Compound	Space group	Case	Method	Remark	Result
LaO₂	Amm2	-	DFT-HSE06	-	cell volume per atom 15 Å³/atom
krypton (Kr)	P6₃/mmc	at 1 GPa	PET-OMat-S+D3(BJ) (machine-learned potential)	without LO-TO splitting	highest optical phonon frequency at Γ 66 cm⁻¹
TiFePt₂	Fmmm	-	DFT-PBEsol	-	cell volume per atom 14 Å³/atom
Na₂InPS₄	I-42m	-	DFT-r2SCAN	-	ΔEf -0.8 eV/atom
YPtGe₃	I4mm	-	MS2	doubtful: it includes the strain energy of another functional's geometry	ΔEf -0.7 eV/atom
PbSiC	Cm	-	DFT-HSE06	without LO-TO splitting	highest optical phonon frequency at Γ 1742 cm⁻¹
RbMg₄Sb₃	P4/mmm	-	LC-ωPBE+SOC	-	compression modulus 25 GPa
ZrTi₄HfN₆	P3m1	-	HSE12	-	density of electronic states g(E) within roughly 0.4 eV on either side of the Fermi level 0.293 states/eV per atom